Calculated properties

Q: What does RPBE ΔSCF on r2SCAN+rVV10 geometries give for a surface Ru atom (bonded to 9 Ru, and to 2 O of the adsorbate; 0.1 Å above the adsorbate-free surface's top heavy atom) beside reacted O2 (split into 2 × O (on Ru)) on bare Ru(0001) (coverage 0.99 per nm²) (remark: other products may be lower)?
A: The Ru 3d5/2 core-electron binding energy (CEBE) from EF on a scale anchored to one measured line is 280.13 eV and the Ru 3d5/2 CLS relative to the substrate component is 0.14 eV.